First-principles data

Compound & Space group & Case & Functional & Electron effective mass m* [m₀] & measured \\
\hline
monoclinic TiO$_2$ & P2$_1$/c & constrained to the ZrO$_2$ lattice & DFT-PBE & 1.43 & unstrained TiO2 (anatase, I41/amd): electron mass = 1 m_e (smallest effective mass, slightly oxygen-deficient) \\